Computed values

wurtzite beryllium monosulfide (+1.5% biaxial strain in the (11-20) plane, other dimensions held) was studied in r2SCAN (remark: without LO-TO splitting), where its ω_max(Γ) equals 583 cm^-1.

Within r²SCAN+rVV10, Mo3Se4TeS (Cm) is found to have an atomic volume of 21.6 Å^3/atom.

Within DSH, CaSrO₂ (P4/mmm, no. 123) is found to have a calculated minimum vertical band gap of 6.490 eV.

Within r²SCAN+rVV10, Ba₄S₃O (C2/m, no. 12) is found to have a hole conductivity effective mass (directional harmonic mean) of 0.589 mₑ.

Within rSCAN, Sn₂Ni (Fm3̄m, no. 225) (remark: doubtful) is found to have a D(E) averaged from about 0.2 eV below to about 0.2 eV above E_F of 0.373 states/eV per atom and a mean Fermi velocity ⟨v_F⟩ of 8.623 10⁵ m/s.

Within PBEsol, InZrHf (P4/nmm, no. 129) (-1.2% biaxial strain in the (110) plane) is found to have an atomic volume of 22.0 Å^3/atom.

Within HISS+SOC, AlGa₆ScN₈ (P4̄2m, no. 111) is found to have a calculated band-gap energy of 4.48 eV.

Al₆Pt₄NbTa (I4/mmm, no. 139) was studied in rev-vdW-DF2, where its calculated band-gap energy equals 0.00 eV.